{"formula": "BeSiAsP", "sg": "I212121", "case": "(011) surface, ending in half a plane of As over Be, from the bulk band edges", "xc": "r2SCAN meta-GGA", "E_vac − E_VBM [eV]": 4.99}
{"formula": "NbV3O10(102) slab", "sg": "P-4m2, tetragonal", "case": "terminated by 2 O (out of NbO3) over V (out of VO), O, VO (out of VO3) and 2 O, from the bulk band edges", "xc": "r2SCAN+rVV10", "E_vac − E_VBM [eV]": 7.41}
{"formula": "SrFe2(P2O7)2(001) slab", "sg": "P-1, triclinic", "case": "terminated by a half layer of SrFe over O, from the bulk band edges", "xc": "HSE06 hybrid DFT", "E_vac − E_VBM [eV]": 7.30}
{"formula": "Ba2GeAs2(11-1) slab", "sg": "P2_1/c, monoclinic", "case": "terminated by As over Ba, from the bulk band edges", "xc": "r2SCAN+rVV10", "E_vac − E_VBM [eV]": 3.09}